Pt2Pd2GeSi3 (space group Pm)
functional: vdW-DF-cx
density of states within about 0.2 eV of the Fermi level: 0.268 states/eV per atom